First-principles data

AM05 gives a (101)-oriented W2B surface (I4/mcm) (9.0 Å slab) a density of states within about 0.2 eV of the Fermi level of 0.603 states/eV per atom.
DFT-LDA gives TiVCrMn (F-43m) a density of states within about 0.2 eV of the Fermi level of 1.077 states/eV per atom and a mean Fermi velocity of 3.956 10⁵ m/s.
HSE06 hybrid DFT gives a (100)-oriented YbAu3 surface (Pmmn) (4.9 Å slab) (remark: doubtful) a density of states within about 0.2 eV of the Fermi level of 0.295 states/eV per atom.
HSEsol predicts that a (11-20)-oriented EuCdPb surface (P6_3mc) (7.5 Å slab) has a density of states within about 0.2 eV of the Fermi level of 0.260 states/eV per atom, a spin polarisation near the Fermi level of 9.34 % and a largest spin moment on one atom of 7.018 μB.
DFT (PBEsol) predicts that the (101) surface of Mg4AlSn (P4/mmm) (15.4 Å film) (remark: doubtful) has a density of states within about 0.2 eV of the Fermi level of 0.367 states/eV per atom.
r2SCAN+rVV10 gives Sn2Te2Se (R-3m) a density of states within about 0.2 eV of the Fermi level of 0.420 states/eV per atom.
DFT (PBEsol) predicts that the (10-10) surface of Ti2AlN (P63/mmc) (12.8 Å film) has a density of states within about 0.2 eV of the Fermi level of 0.709 states/eV per atom.
r2SCAN meta-GGA predicts that a (100)-oriented MoSi2-type Au2Al surface (I4/mmm) (11.7 Å slab) has a density of states within about 0.2 eV of the Fermi level of 0.250 states/eV per atom.